Within DFT-LDA, polar orthorhombic Hf₀.₅Zr₀.₅O₂ (space group 29) with cation-site Al at 6.25% and compensating O vacancies on 1.56% of the O sublattice (Hf₁₅Zr₁₅Al₂O₆₃ SQS (one configuration), (111) film strained biaxially by +1%, collective polarization reversal, anions crossing the cation planes, Pbcm-mediated) (remark: not checked against measurements) is found to have a ferroelectric switching barrier of 148.3 meV per formula unit, an E_reversed − E_initial (dopants fixed in place) of 14.6 meV per formula unit and a spontaneous polarization Ps (half the switched charge along c) of 72.4 μC/cm2.
Within DFT-LDA, polar orthorhombic (Pca21) Hf0.5Zr0.5O2 with Ce on 6.25% of the cation sites ((111) film at -3% biaxial strain, one quasi-random Hf15Zr15Ce2O64 cell, lowest unconstrained path found for polarization reversal in 32 formula units) (remark: not checked against measurements; the path passes a structure below both polar states) is found to have a ferroelectric switching barrier of 5.7 meV per formula unit.
Sc- and Nb-codoped o-ZrO₂ (Pca2₁), Sc at 3.12% and Nb at 3.12% of the cation sublattice (fully relaxed, one Zr₃₀ScNbO₆₄ SQS, uniform switching through the tetragonal P4_2/nmc structure) was studied in HSE06 on r2SCAN+rVV10 geometries (remark: not checked against measurements), where its ferroelectric switching barrier equals 38.8 meV per formula unit.
Within DFT (PBEsol), polar orthorhombic (Pca21) ZrO2 with Ge on 6.25% of the cation sites, with the dopants filling adjacent cation planes in turn, normal to the polar phase's b axis (stress-free, Zr30Ge2O64 cell, uniform polarization reversal through the tetragonal structure) (remark: not checked against measurements) is found to have a ferroelectric switching barrier of 4.4 meV per formula unit, an E_reversed − E_initial (dopants fixed in place) of 0.4 meV per formula unit and a spontaneous polarization Ps (half the switched charge along c) of 44.2 μC/cm2.
Within DFT-LDA, Ca- and Nb-codoped o-Hf₀.₅Zr₀.₅O₂ (Pca2₁), Ca at 6.25% and Nb at 12.5% of the cation sublattice (zero stress, one Hf₁₃Zr₁₃Nb₄Ca₂O₆₄ SQS supercell, coherent switching, oxygen moving across the cation planes, Pbcm pathway) (remark: not checked against measurements) is found to have a ferroelectric switching barrier of 133.5 meV per formula unit, an E_reversed − E_initial (dopants fixed in place) of 3.1 meV per formula unit and a spontaneous polarization Ps (half the switched charge along c) of 66.8 μC/cm2.
lanthanum- and titanium-doped Pca2_1 Hf₀.₅Zr₀.₅O₂ with the two dopants on 12.5% and 6.25% of the cation sites respectively and 3.12% of the O sites vacant for charge compensation (zero stress, single Hf₁₃Zr₁₃La₄Ti₂O₆₂ SQS cell, homogeneous polarization switching with polar and spacer layers interchanged) was studied in DFT-LDA (remark: not checked against measurements; includes an atom's hop to another site), where its ferroelectric switching barrier equals 36.7 meV per formula unit, its E_reversed − E_initial (dopants fixed in place) equals 33.3 meV per formula unit and its spontaneous polarization Ps (half the switched charge along c) equals 40.6 μC/cm2.
Within DFT-LDA, wurtzite-structure GaN with 12.5% of its cation sites occupied by Sc (cell relaxed to zero stress, single Ga₄₂Sc₆N₄₈ SQS, all units switched together via the layered hexagonal phase) (remark: not checked against measurements) is found to have a ferroelectric switching barrier of 363.3 meV per formula unit and an E_reversed − E_initial (dopants fixed in place) of 0.7 meV per formula unit.
Mg and Sn co-doped wurtzite AlN (4.17% and 4.17% of cation sites, respectively) (cell relaxed to zero stress, single Al₄₄Mg₂Sn₂N₄₈ SQS, all units switched together via the layered hexagonal phase) was studied in HSE06 on r2SCAN+rVV10 geometries (remark: not checked against measurements), where its ferroelectric switching barrier equals 225.8 meV per formula unit.